Simulation summary

In$_2$TeS$_5$ [P1]; r2SCAN+rVV10; enthalpy of formation: -0.37 eV/atom
Mg$_2$CdTe$_3$ [Cc]; r2SCAN+rVV10; enthalpy of formation: -0.86 eV/atom
VFe [I4/mcm]; PBEsol; enthalpy of formation: 0.06 eV/atom
KSnNb$_2$N$_5$ [Pnma], NSP calculation; r²SCAN; enthalpy of formation: -0.69 eV/atom